{"formula": "Zn at the (10-12)[1-210] symmetric tilt grain boundary in hcp Ru", "case": "substituting on the most compressed Ru site, one solute atom per 0.69 nm²", "xc": "r2SCAN meta-GGA", "remark": "this method missed its lab check", "solute binding energy relative to a substitutional site in bulk Ru, negative if bound [eV]": -0.56}